Calculated properties

DFT (LDA) run on ZnAgCuSiSe2Te2 (C2, monoclinic) (remark: doubtful: it includes the strain energy of another functional's geometry) finished: ΔEf = -0.18 eV/atom